With HSE06 on r2SCAN geometries, we obtain for an In atom (neighbours O at 2.07, 2.10, 2.12, 2.25 and 2.29 Å; nearest metal Ga at 2.92 Å; 3.22 Å from the defect) at interstitial H (charge 0; as H on metal; nearest metals In at 2.3 Å, Ga at 3.1 Å, In at 3.1 Å, Zn at 3.2 Å and In at 3.2 Å) in InGaZnO4 in a low-density amorphous state at 5.24 g/cm³ (remark: a learned potential made the glass; this method's Ga and In couplings were 30 to 70% too small in two measured radicals; the isotropic part lacks core polarization; this form is never the stable one in HSE06) a Fermi contact term for ¹¹⁵In of -17.3 MHz, a ¹¹⁵In hyperfine interaction along the principal axis of weakest coupling of -17.0 MHz, a middle eigenvalue of the In-115 hyperfine matrix (ordered by magnitude) of -17.3 MHz and a largest-magnitude principal value of the ¹¹⁵In hyperfine tensor of -17.8 MHz.
Calculations on an In atom (neighbours O at 2.13, 2.15, 2.15, 2.22, 2.24 and 2.26 Å; nearest metal Zn at 2.97 Å; 4.42 Å from the defect) at interstitial H (charge 0; as H on metal; nearest metals Zn at 1.7 Å, In at 2.3 Å, In at 2.5 Å, In at 3.1 Å and Zn at 3.2 Å) in amorphous indium gallium zinc oxide with an atomic ratio of In:Ga:Zn = 5:1:6 with LAK on r2SCAN geometries (remark: a learned potential made the glass; the structure isn't a minimum in HSE06; the isotropic part lacks core polarization; this form is never the stable one in HSE06) yield a Fermi contact term for ¹¹⁵In of -35.2 MHz, a ¹¹⁵In hyperfine interaction along the principal axis of weakest coupling of -33.1 MHz, a middle eigenvalue of the In-115 hyperfine matrix (ordered by magnitude) of -35.7 MHz and a largest-magnitude principal value of the ¹¹⁵In hyperfine tensor of -36.9 MHz.
With HSE06 on r2SCAN geometries, we obtain for an In atom (neighbours O at 2.11, 2.12, 2.13, 2.13, 2.33 and 2.35 Å; nearest metal Ga at 3.06 Å; 3.94 Å from the defect) at interstitial H (charge 0; as H on metal; nearest metals Zn at 1.6 Å, Zn at 1.7 Å, Zn at 1.9 Å, Zn at 3.2 Å and Zn at 3.2 Å) in amorphous indium gallium zinc oxide with an atomic ratio of In:Ga:Zn = 2:1:3 (remark: a learned potential made the glass; the structure isn't a minimum in HSE06; this method's Ga and In couplings were 30 to 70% too small in two measured radicals; the isotropic part lacks core polarization; this form is never the stable one in HSE06) a Fermi contact term for ¹¹⁵In of -96.0 MHz, a ¹¹⁵In hyperfine interaction along the principal axis of weakest coupling of -87.0 MHz, a middle eigenvalue of the In-115 hyperfine matrix (ordered by magnitude) of -99.0 MHz and a largest-magnitude principal value of the ¹¹⁵In hyperfine tensor of -101 MHz.
Calculations on an In atom (neighbours O at 2.08, 2.12, 2.12, 2.15 and 2.53 Å; nearest metal Ga at 3.07 Å; 4.18 Å from the defect) at an O vacancy (charge +1; the missing O was bonded to 1 In, 1 Ga and 2 Zn; nearest metals Zn at 1.9 Å, Zn at 1.9 Å, In at 2.2 Å, Ga at 2.9 Å and Ga at 3.6 Å) in amorphous In-Ga-Zn oxide (In:Ga:Zn = 1:1:2) with r2SCAN (remark: not checked against measurements; a learned potential made the glass; it may ionize in a larger cell; this method's Ga and In couplings were 30 to 70% too small in two measured radicals; the isotropic part lacks core polarization; this form is never the stable one in HSE06) yield a Fermi contact term for ¹¹⁵In of 104 MHz, a ¹¹⁵In hyperfine interaction along the principal axis of weakest coupling of 103 MHz, a middle eigenvalue of the In-115 hyperfine matrix (ordered by magnitude) of 103 MHz and a largest-magnitude principal value of the ¹¹⁵In hyperfine tensor of 106 MHz.
Calculations on an In atom (neighbours O at 2.02, 2.06, 2.07 and 2.08 Å; nearest metal In at 3.14 Å; 3.05 Å from the defect) at an O vacancy holding one H (charge 0; as H on metal; the missing O was bonded to 3 In; nearest metals In at 2.1 Å, In at 2.1 Å, In at 3.1 Å, In at 3.7 Å and Ga at 3.7 Å) in amorphous indium gallium zinc oxide with an atomic ratio of In:Ga:Zn = 10:1:1 with LAK on r2SCAN geometries (remark: not checked against measurements; a learned potential made the glass; it may ionize in a larger cell; the isotropic part lacks core polarization; this form is never the stable one in HSE06) yield a Fermi contact term for ¹¹⁵In of 346 MHz, a ¹¹⁵In hyperfine interaction along the principal axis of weakest coupling of 339 MHz, a middle eigenvalue of the In-115 hyperfine matrix (ordered by magnitude) of 339 MHz and a largest-magnitude principal value of the ¹¹⁵In hyperfine tensor of 362 MHz.
With HSE06 on r2SCAN geometries, we obtain for an In atom (neighbours O at 2.13, 2.14, 2.15, 2.18, 2.25 and 2.33 Å; nearest metal In at 3.22 Å; 5.32 Å from the defect) at an O vacancy (charge +1; the missing O was bonded to 1 Ga and 2 Zn; nearest metals Ga at 1.8 Å, Zn at 2.0 Å, Zn at 2.8 Å, Zn at 3.0 Å and Zn at 3.3 Å) in amorphous indium gallium zinc oxide with an atomic ratio of In:Ga:Zn = 2:1:1 (remark: not checked against measurements; a learned potential made the glass; this method's Ga and In couplings were 30 to 70% too small in two measured radicals; the isotropic part lacks core polarization; this form is never the stable one in HSE06) a Fermi contact term for ¹¹⁵In of 76.0 MHz, a ¹¹⁵In hyperfine interaction along the principal axis of weakest coupling of 71.4 MHz, a middle eigenvalue of the In-115 hyperfine matrix (ordered by magnitude) of 71.9 MHz and a largest-magnitude principal value of the ¹¹⁵In hyperfine tensor of 84.7 MHz.
With LAK on r2SCAN geometries, we obtain for an In atom (neighbours O at 2.15, 2.22, 2.25, 2.26, 2.28 and 2.31 Å; nearest metal In at 3.31 Å; 4.7 Å from the defect) at an O vacancy (charge +1; the missing O was bonded to 3 In and 1 Ga; nearest metals Ga at 1.9 Å, In at 2.1 Å, In at 2.4 Å, In at 2.5 Å and In at 3.7 Å) in amorphous oxide of In and Ga in the atomic ratio 3:1 (remark: not checked against measurements; a learned potential made the glass; the isotropic part lacks core polarization; this form is never the stable one in HSE06) a Fermi contact term for ¹¹⁵In of 93.0 MHz, a ¹¹⁵In hyperfine interaction along the principal axis of weakest coupling of 88.0 MHz, a middle eigenvalue of the In-115 hyperfine matrix (ordered by magnitude) of 89.0 MHz and a largest-magnitude principal value of the ¹¹⁵In hyperfine tensor of 102 MHz.
Calculations on an In atom (neighbours O at 2.10, 2.12, 2.22, 2.23, 2.31 and 2.46 Å; nearest metal Zn at 3.14 Å; 4.61 Å from the defect) at interstitial H (charge 0; as H on metal; nearest metals Zn at 1.9 Å, Zn at 2.8 Å, Zn at 3.0 Å, In at 3.0 Å and In at 3.1 Å) in amorphous In-Zn oxide (In:Zn = 5:1) with r2SCAN (remark: a learned potential made the glass; this method's Ga and In couplings were 30 to 70% too small in two measured radicals; the isotropic part lacks core polarization; this form is never the stable one in HSE06) yield a Fermi contact term for ¹¹⁵In of 43.7 MHz, a ¹¹⁵In hyperfine interaction along the principal axis of weakest coupling of 39.1 MHz, a middle eigenvalue of the In-115 hyperfine matrix (ordered by magnitude) of 39.5 MHz and a largest-magnitude principal value of the ¹¹⁵In hyperfine tensor of 52.6 MHz.
Calculations on an In atom (neighbours O at 2.09, 2.10, 2.13, 2.15 and 2.32 Å; nearest metal Zn at 2.90 Å; 4.39 Å from the defect) at interstitial H (charge 0; as H on metal; nearest metals Zn at 1.7 Å, Zn at 2.2 Å, Zn at 2.6 Å, In at 2.6 Å and Zn at 2.6 Å) in amorphous oxide of In and Zn in the atomic ratio 1:5 with LAK on r2SCAN geometries (remark: a learned potential made the glass; the isotropic part lacks core polarization; this form is never the stable one in HSE06) yield a Fermi contact term for ¹¹⁵In of 55.4 MHz, a ¹¹⁵In hyperfine interaction along the principal axis of weakest coupling of 50.8 MHz, a middle eigenvalue of the In-115 hyperfine matrix (ordered by magnitude) of 51.1 MHz and a largest-magnitude principal value of the ¹¹⁵In hyperfine tensor of 64.3 MHz.
Calculations on an In atom (neighbours O at 2.04, 2.13, 2.16, 2.25 and 2.33 Å; nearest metal Zn at 3.01 Å; 5.35 Å from the defect) at an O vacancy (charge +1; the missing O was bonded to 2 In and 1 Zn; nearest metals In at 2.0 Å, Zn at 2.1 Å, In at 2.3 Å, In at 3.1 Å and Zn at 3.8 Å) in amorphous oxide of In and Zn in the atomic ratio 1:1 with LAK on r2SCAN geometries (remark: not checked against measurements; a learned potential made the glass; it may ionize in a larger cell; the isotropic part lacks core polarization; this form is never the stable one in HSE06) yield a Fermi contact term for ¹¹⁵In of 52.0 MHz, a ¹¹⁵In hyperfine interaction along the principal axis of weakest coupling of 50.7 MHz, a middle eigenvalue of the In-115 hyperfine matrix (ordered by magnitude) of 51.2 MHz and a largest-magnitude principal value of the ¹¹⁵In hyperfine tensor of 54.3 MHz.
With LAK on r2SCAN geometries, we obtain for an In atom (neighbours O at 2.07, 2.09, 2.11, 2.15 and 2.34 Å; nearest metal Ga at 3.10 Å; 6.45 Å from the defect) at an O vacancy holding one H (charge 0; as H on metal; the missing O was bonded to 1 In and 2 Ga; nearest metals Ga at 1.9 Å, Ga at 1.9 Å, Zn at 3.0 Å, Ga at 3.1 Å and Ga at 3.2 Å) in amorphous indium gallium zinc oxide with an atomic ratio of In:Ga:Zn = 1:2:1 (remark: not checked against measurements; a learned potential made the glass; the isotropic part lacks core polarization; this form is never the stable one in HSE06) a Fermi contact term for ¹¹⁵In of 146 MHz, a ¹¹⁵In hyperfine interaction along the principal axis of weakest coupling of 128 MHz, a middle eigenvalue of the In-115 hyperfine matrix (ordered by magnitude) of 130 MHz and a largest-magnitude principal value of the ¹¹⁵In hyperfine tensor of 179 MHz.
Calculations on an In atom (neighbours O at 2.12, 2.16, 2.17, 2.22, 2.24 and 2.27 Å; nearest metal Zn at 3.23 Å; 4.0 Å from the defect) at interstitial H (charge 0; as H on metal; nearest metals Zn at 1.9 Å, In at 2.0 Å, Ga at 2.6 Å, In at 2.9 Å and Zn at 3.0 Å) in amorphous indium gallium zinc oxide with an atomic ratio of In:Ga:Zn = 3:1:2 with r2SCAN (remark: a learned potential made the glass; the structure isn't a minimum in HSE06; this method's Ga and In couplings were 30 to 70% too small in two measured radicals; the isotropic part lacks core polarization; this form is never the stable one in HSE06) yield a Fermi contact term for ¹¹⁵In of -48.6 MHz, a ¹¹⁵In hyperfine interaction along the principal axis of weakest coupling of -47.9 MHz, a middle eigenvalue of the In-115 hyperfine matrix (ordered by magnitude) of -48.4 MHz and a largest-magnitude principal value of the ¹¹⁵In hyperfine tensor of -49.4 MHz.
Calculations on an In atom (neighbours O at 2.05, 2.07, 2.15 and 2.18 Å; nearest metal In at 3.14 Å; 5.0 Å from the defect) at an O vacancy holding one H (charge 0; as H on metal; the missing O was bonded to 1 In and 2 Zn; nearest metals Zn at 1.8 Å, Zn at 2.0 Å, In at 2.1 Å, In at 3.2 Å and Zn at 3.3 Å) in amorphous oxide of In and Zn in the atomic ratio 1:2 with HSE06 on r2SCAN geometries (remark: not checked against measurements; a learned potential made the glass; it may ionize in a larger cell; this method's Ga and In couplings were 30 to 70% too small in two measured radicals; the isotropic part lacks core polarization; this form is never the stable one in HSE06) yield a Fermi contact term for ¹¹⁵In of 1510 MHz, a ¹¹⁵In hyperfine interaction along the principal axis of weakest coupling of 1456 MHz, a middle eigenvalue of the In-115 hyperfine matrix (ordered by magnitude) of 1462 MHz and a largest-magnitude principal value of the ¹¹⁵In hyperfine tensor of 1611 MHz.
With HSE06 on r2SCAN geometries, we obtain for an In atom (neighbours O at 2.13, 2.16, 2.20, 2.25 and 2.39 Å; nearest metal Ga at 3.00 Å; 2.0 Å from the defect) with the most spin in its sphere at an O vacancy (charge +1; the missing O was bonded to 1 In and 2 Ga; nearest metals In at 2.0 Å, Ga at 2.0 Å, Ga at 3.1 Å, Ga at 3.1 Å and Ga at 3.5 Å) in amorphous oxide of In and Ga in the atomic ratio 1:5 (remark: not checked against measurements; a learned potential made the glass; this method's Ga and In couplings were 30 to 70% too small in two measured radicals; the isotropic part lacks core polarization; this form is never the stable one in HSE06) a Fermi contact term for ¹¹⁵In of 3245 MHz, a ¹¹⁵In hyperfine interaction along the principal axis of weakest coupling of 3180 MHz, a middle eigenvalue of the In-115 hyperfine matrix (ordered by magnitude) of 3186 MHz and a largest-magnitude principal value of the ¹¹⁵In hyperfine tensor of 3369 MHz.
With LAK on r2SCAN geometries, we obtain for an In atom (neighbours O at 2.00, 2.05, 2.06 and 2.07 Å; nearest metal Zn at 2.79 Å; 4.63 Å from the defect) at an O vacancy (charge +1; the missing O was bonded to 2 In and 2 Zn; nearest metals In at 2.0 Å, Zn at 2.1 Å, Zn at 2.3 Å, In at 2.8 Å and Zn at 3.2 Å) in amorphous indium gallium zinc oxide with an atomic ratio of In:Ga:Zn = 1:3:2 (remark: not checked against measurements; a learned potential made the glass; the isotropic part lacks core polarization; this form is never the stable one in HSE06) a Fermi contact term for ¹¹⁵In of 40.5 MHz, a ¹¹⁵In hyperfine interaction along the principal axis of weakest coupling of 38.9 MHz, a middle eigenvalue of the In-115 hyperfine matrix (ordered by magnitude) of 39.1 MHz and a largest-magnitude principal value of the ¹¹⁵In hyperfine tensor of 43.6 MHz.
With r2SCAN, we obtain for an In atom (neighbours O at 2.03, 2.07, 2.09, 2.21 and 2.28 Å; nearest metal Zn at 2.93 Å; 2.31 Å from the defect) at an O vacancy (charge +1; the missing O was bonded to 1 In and 2 Ga; nearest metals Ga at 1.8 Å, Ga at 2.0 Å, In at 2.3 Å, Ga at 3.4 Å and Zn at 3.6 Å) in amorphous indium gallium zinc oxide with an atomic ratio of In:Ga:Zn = 2:3:1 (remark: not checked against measurements; a learned potential made the glass; this method's Ga and In couplings were 30 to 70% too small in two measured radicals; the isotropic part lacks core polarization; this form is never the stable one in HSE06) a Fermi contact term for ¹¹⁵In of 123 MHz, a ¹¹⁵In hyperfine interaction along the principal axis of weakest coupling of 118 MHz, a middle eigenvalue of the In-115 hyperfine matrix (ordered by magnitude) of 118 MHz and a largest-magnitude principal value of the ¹¹⁵In hyperfine tensor of 134 MHz.